Calculated properties

HSE06+D3 run on ZrBrClI2 (C2) finished: mixing energy relative to ZrBr2I2 and ZrCl2I2 in the C2/c structure = 0.128 meV/atom